Within rev-vdW-DF2//r2SCAN+rVV10, the reaction SiH2Cl2(g) → SiHCl2* + H* (dissociative adsorption) at the two atoms of one dimer (bare Si and bare Si) on otherwise Cl-saturated Si(001)(2×1) (2.36 nm² surface cell) (remark: r2SCAN+rVV10 missed its lab check on barriers) is found to have an activation barrier (from the adsorbed state) of 0.43 eV, a transition-state energy (relative to the separated reactants) of -0.21 eV, a reverse barrier of 1.88 eV and an overall barrier (largest rise from any state to a later one) of 0.43 eV. Within HSE06-D3(BJ)//r2SCAN+rVV10, the etch step (*O)2SiF2 + HF(g) + H2O(g) → (*O)SiF3 + *OH + H2O(g) (HF breaking the Si-O back bond, with H2O as the proton's relay) on amorphous SiO₂ with 4.1 × 10¹⁴ F atoms/cm² (Si site with initial bond lengths Si-F 1.56, 1.58 Å and Si-O 1.60, 1.61 Å, breaking the 1.61 Å bond, 1.45 nm² cell) (remark: r2SCAN+rVV10 missed its lab check on barriers; one patch of a glass that a learned potential made; one site of one small amorphous model; the surface is metastable, as it has a lower form) is found to have an activation barrier (from the adsorbed state) of 0.40 eV, a transition-state energy (relative to the separated reactants) of -0.53 eV, a reverse barrier (from the adsorbed products) of 0.36 eV and an overall barrier (largest rise from any state to a later one, desorption included) of 0.62 eV. Within RPBE//r2SCAN+rVV10, the reaction SiH2(g) + Cl* → SiH2Cl* (insertion in a surface bond) at a surface Ge atom next to Si on Si(001)-2x1:Cl (2.36 nm² surface cell) (remark: not checked against measurements; a higher saddle may lie on the way; a lower path may exist) is found to have an activation barrier (from the adsorbed state) of 0.99 eV and a reverse barrier of 2.48 eV. Within r2SCAN+rVV10, the ligand transfer F* + Zn(C2H5)2 → C2H5* + ZnF(C2H5), which hands C2H5 to a top Hf atom (originally bonded to 5 F and 1 O) on amorphous HfO₂ with 6.7×10¹⁴ F atoms/cm² (1.19 nm² surface cell) (remark: this method missed its lab check on barriers; a higher saddle may lie on the way; one patch of a glass that a learned potential made; the barrier may be largely the molecule's release from another site; the surface is metastable, as it has a lower form) is found to have an activation barrier (from the adsorbed state) of 1.12 eV, a transition-state energy (relative to the separated reactants) of -0.08 eV, a reverse barrier (from the adsorbed products) of 0.16 eV and an overall barrier (largest rise from any state to a later one, desorption included) of 2.25 eV. The reaction N-H* + Mo(C6H6)2 → N-Mo(C6H6)(C6H6·H)* on a-Si₃N₄ surface bearing 4.3 NH₂ groups and 4.3 NH groups per nm² (1.16 nm² supercell) was studied in optB88-vdW//r2SCAN+rVV10 (remark: r2SCAN+rVV10 missed its lab check on barriers; a lower path may exist; an approximate top, which may be no true saddle; its edge-sharing tetrahedra may be unusually reactive; one patch of a glass that a learned potential made; the slab has a lower form), where its activation barrier (from the adsorbed state) equals 1.77 eV. The reaction SiH2Cl* + H* → SiH2* + HCl(g) (elimination from an adsorbed fragment; the group's Cl leaves with the other site's H) at neighbouring atoms of two dimers in one row (Ge-SiH2Cl and Ge-H) on otherwise H-saturated Ge(001)(2×1) (2.56 nm² surface cell) was studied in r2SCAN+rVV10 (remark: not checked against measurements), where its activation barrier (from the start of the path) equals 2.66 eV.